When the reaction NH3(g) → NH2* + H* (dissociative adsorption; NH2 goes to the Ga atom and H to the N atom) at two bonded surface atoms (bare Ga and bare N) on bare Al0.25Ga0.75N(10-10) surface (1.29 nm² slab cell) is calculated with r2SCAN+rVV10 (remark: not checked against measurements; one random arrangement of the alloy; the adsorbed state is at another site), the binding energy before reaction (negative if bound) is -2.02 eV.
When an O atom (of a hydroxyl; neighbours Zn at 2.16 Å (which has 4 O), In at 2.25 Å (5 O), Zn at 2.26 Å (5 O); H at 0.974 Å; 0.97 Å from the defect) at interstitial H (charge +1; as a hydroxyl; nearest metals Zn at 2.2 Å, Zn at 2.3 Å, In at 2.7 Å, In at 2.8 Å and Zn at 2.9 Å) in amorphous indium zinc oxide with an atomic In:Zn ratio of 1:3 is calculated with LAK on r2SCAN geometries (remark: such values missed their lab check; a learned potential made the glass), the C_Q(¹⁷O) is -5.89 MHz and the asymmetry parameter η of the electric field gradient tensor is 0.24.
When the reaction Cl* + aniline → NHPh* + HCl on Si(100)-(2×1), with one Cl on each dimer atom (1.18 nm² cell) is calculated with rev-vdW-DF2//r2SCAN+rVV10 (remark: not checked against measurements), the energy of the adsorbed products relative to the separated reactants is 0.14 eV, the reaction energy including product desorption, relative to the separated reactants is 0.34 eV and the energy of desorption of the volatile product is 0.20 eV.
We ran r2SCAN-D4//ωB97X-D3(BJ) on the gas-phase dissociative ionization e⁻ + SeH(OEt) → Se(OEt) + H⁺ + 2 e⁻ (remark: not checked against measurements) and found that its thermodynamic energy threshold E_thr at 0 K is 16.49 eV.
We ran harmonic transition-state theory on r2SCAN+rVV10//rev-vdW-DF2 on SiF3CH3(a) → SiF2CH3(a) + F(a) on the Si-terminated (111) face of CoSi2 (remark: the same calculation in rev-vdW-DF2 missed its lab check on barriers) and found that its log10 of the rate constant of the forward reaction in s⁻¹ at 200 °C is 0.3, its log10 of the rate constant of the forward reaction in s⁻¹ at 300 °C is 2.4, its log10 of the rate constant of the forward reaction in s⁻¹ at 400 °C is 3.8, its log10 of the site-normalized backward rate constant in s⁻¹ at unit coverages, 300 °C is 0.4 and its log10 of the reactive sticking coefficient at 300 °C is -10.7.
We ran r2SCAN+rVV10 on atomic S adsorbed on α-cristobalite SiO2(101) with 2.4 OSiMe3 and 2.4 OH per nm² (coverage 0.61 per nm²) (remark: not checked against measurements; distant slab atoms move, so it may depend on the cell's size; one of several forms of this termination; at best metastable, as a reacted form is lower in r2SCAN+rVV10) and found that its binding energy to the surface (negative if bound) is -0.66 eV.
When the reaction AlHCl* → AlCl* + H* on Ru(0001) is calculated with optB88-vdW//rev-vdW-DF2 (remark: this method puts whole depositions too far uphill), the reaction energy with each species adsorbed separately is -0.05 eV.
When the gas-phase reaction MoCl5 + Si(OCH3)(OSiH3)3 → Mo(CH3O)Cl4 + SiCl(OSiH3)3 (second reactant: a molecular model of a methoxy group; surface modeled: silica) is calculated with r2SCAN-D4//ωB97X-D3(BJ) (remark: not checked against measurements), the enthalpic barrier at 298 K from infinitely separated reactants along the doublet reaction path is 29.8 kJ/mol.
We ran rev-vdW-DF2 with HSE06 band edges on substitutional cobalt on the zinc site (Co_Zn) in ZnInGaO4 in R3m (each chemical potential set to the energy per atom of the pure element) (remark: not checked against measurements) and found that its defect formation enthalpy with the Fermi energy at midgap is 1.04 eV and its lowest-formation-energy charge state at midgap is 1 e.
We ran B2GP-PLYP-D3(BJ)//ωB97X-D3(BJ) on the gas-phase DEA reaction CoH2Cl + e⁻ → CoH2⁻ + Cl (remark: not checked against measurements; a ground state's spin is unsure; a species has a lower, rearranged form) and found that its thermodynamic energy threshold E_thr at 0 K is 0.90 eV.
When the gas-phase reaction [NiI2]2 → 2 NiI2 is calculated with r2SCAN-D4//PBE0-D3(BJ) (remark: not checked against measurements; a ground state's spin is unsure), the ΔH_diss at 298 K is 130.8 kJ/mol.
We ran PBE0-D3(BJ)//ωB97X-D3(BJ) on gaseous HfF2(NH3) (name: amminedifluorohafnium) (remark: the spin-orbit correction may lower a closed shell slightly too much) and found that its E_el(S = 1) − E_el(S = 0) is 0.40 eV.
When the reaction Al(N(CH3)2)2(EtCp)* → Al(N(CH3)2)(EtCp)* + N(CH3)2* on Al/Ni-terminated NiAl(110) is calculated with harmonic transition-state theory on optB88-vdW//rev-vdW-DF2 (remark: the same calculation in rev-vdW-DF2 missed its lab check on barriers), the log10 of the rate constant of the forward reaction in s⁻¹ at 200 °C is 6.6, the log10 of the rate constant of the forward reaction in s⁻¹ at 300 °C is 7.8, the log10 of the rate constant of the forward reaction in s⁻¹ at 400 °C is 8.6, the log10 of the site-normalized backward rate constant in s⁻¹ at unit coverages, 300 °C is 7.9 and the log10 of the reactive sticking coefficient at 300 °C is 0.0.
We ran HISS on an N dangling bond (backed by two Al and one Ga) near the interface of Si3N4 on the polar faces of Al0.25Ga0.75N (0.8 Å into the Al0.25Ga0.75N from interface 2, the N face, (000-1), of Al0.25Ga0.75N against Si3N4, total charge 0, reaction: N• + H2 → N-H + H) (remark: one path at one site in one model; the released atom ends up bonded, not free; the start is hardly a minimum; not checked against measurements) and found that its formation energy of the initial state from the neutral dangling bond and gas-phase H2 is 0.35 eV.
We ran RPBE on r2SCAN geometries on Al on Ta's site in amorphous Ta75Si25 (mean over sites) (remark: not checked against measurements; a learned potential made the glass) and found that its substitution energy relative to bulk Al and bulk Ta is -0.02 eV.
We ran r2SCAN on substitutional arsenic on the nitrogen site (As_N) in wurtzite AlN in P63mc and found that its d_min(As–N), q = +6 is 1.87 angstrom, its As off-site displacement, q = +6 is 1.44 angstrom, its d_min(As–Al), q = +2 is 2.29 angstrom, its As off-site displacement, q = +2 is 0.18 angstrom, its d_min(As–Al), q = 0 is 2.21 angstrom and its As off-site displacement, q = 0 is 0.04 angstrom.